DFT results

Compound & Symmetry & System & Method & Electronic density of states near the Fermi level (within about 0.2 eV) [states/eV per atom] \\
\hline
orthorhombic In$_{2}$Au$_{2}$B & Immm & cell parameters taken from Ir$_{2}$In$_{2}$B & r2SCAN+SOC & 0.346 \\
Y3GaSe2 & Immm & +2% biaxial strain in the (001) plane, other dimensions held & optB88-vdW & 0.262 \\